Simulation summary

ordered Sc0.5Ga0.125Al0.375N (space group Pm, no. 6) by PBEsol (remark: doubtful) → conduction-band effective mass 0.23 mₑ
Ni6In2BiSb (space group Pmm2, no. 25), -0.5% (100) biaxial strain by rSCAN → density of states within about 0.2 eV of the Fermi energy 0.546 states/eV per atom
Ge5Si7 (space group Cm, no. 8) by PBE → atomic volume 22.2 Å³ per atom
ordered SrZr0.5Ti0.5O3 (space group Fm-3m, no. 225), constrained to the Ba2ZrTiO6 lattice by PBE → conduction-band effective mass 0.66 mₑ
NaCd3 (space group Pm-3m, no. 221) by PBEsol → atomic volume 22.0 Å³ per atom
BiTaSe4 (space group P-6m2, no. 187), -1.5% (0001) biaxial strain by PBE+D3(BJ) → unit-cell parameter a 3.503 Å, lattice parameter c 13.32 Å, volumetric mass density 8.282 g/cm3, mean NN distance 2.745 Å, shortest Bi–neighbor distance in the first coordination shell 2.876 Å, distance from Bi to its farthest first-shell neighbor 2.876 Å
ordered Cd0.2Mg0.8O (space group I-4m2, no. 119), +1.6% (001) biaxial strain by r2SCAN+rVV10 → computed smallest valence-to-conduction band gap at the same k-point 2.346 eV
SrAl4 (space group I4/mmm) by PET-OMat-S (machine-learned potential) → atomic volume 22.3 Å³ per atom
ordered AlP0.75As0.25 (space group Amm2, no. 38) by PBE → K0 79 GPa
ordered In0.5Ga0.5S0.25Se0.75 (space group P3m1, no. 156) by HSEsol → computed energy band gap 1.29 eV
CuBS2 (space group I-42d), -1.2% biaxial strain in the (001) plane by PBEsol → direction-averaged hole mass mh (harmonic mean) 0.576 mₑ, E(ε) − E(0) 2.472 meV per atom, average in-plane stress (tensile positive) -2.338 GPa
n = 2 Ruddlesden–Popper Sr3Ti2O7, -1% (001) biaxial strain by AM05 → direction-averaged hole mass mh (harmonic mean) 1.374 mₑ